Simulation summary

Task: estimate the r2SCAN meta-GGA result for a Zn atom (bonded to 4 O; 2.99 Å from the defect) at an O vacancy (charge +2; the missing O was bonded to 1 In and 2 Ga; nearest metals In at 2.1 Å, Ga at 2.6 Å, Ga at 2.7 Å, Ga at 2.8 Å and Zn at 3.0 Å) in glassy InGaZnO4 (remark: not checked against measurements; a learned potential made the glass; includes a lasting rearrangement of the glass; without the cell's charged background, about 0.2 eV higher per unit of positive charge; with the core hole its sign may differ).
Answer: Zn 1s binding energy shift without final-state effects, relative to the Zn average in the defect-free film 0.29 eV and initial-state Zn 1s core-level shift (CLS) from the same atom's binding energy in the pristine structure 0.41 eV

Task: estimate the PBE0-D3(BJ) on r²SCAN+rVV10 geometries result for one Xe atom in SiO2 with an amorphous structure (most stable location in one simulation box, center-to-nearest-atom distance in undisturbed glass: 3.54 Å, shortest contact: Xe···O 3.58 Å) (remark: not checked against measurements; a learned potential made the glass).
Answer: gas insertion energy E_ins (w.r.t. the free gas, negative for binding) -0.49 eV